DFT results

When antifluorite disodium selenide(110) (9.7 Å film) is calculated with MS2, the EA is 2.22 eV. When W$_{2}$Nb$_{3}$C$_{2}$N$_{3}$ (#156) is calculated with revPBE, the N(E) within ~0.4 eV of E$_{F}$ is 0.166 states/eV per atom.